- amorphous Ca68Mg12Ti20 alloy: r2SCAN (remark: a learned potential made the glass; the alloy has partly unmixed; this method failed its lab check) total thermal conductivity κ_tot at 100 K 2.75 W/(m·K), total thermal conductivity κ_tot at 150 K 3.97 W/(m·K), total thermal conductivity κ_tot at 200 K 5.15 W/(m·K), total thermal conductivity κ_tot at 250 K 6.30 W/(m·K), total thermal conductivity κ_tot at 400 K 9.73 W/(m·K), total thermal conductivity κ_tot at 500 K 12.0 W/(m·K)